Q: What does rev-vdW-DF2 give for RuO4 adsorbed on W(110), with half a layer of O in threefold hollows (2×1) (coverage 0.88 per nm², intact) (remark: at best metastable, as a reacted form is lower in r2SCAN+rVV10)?
A: The d_min(O_ads-W_surf) is 1.90 Å.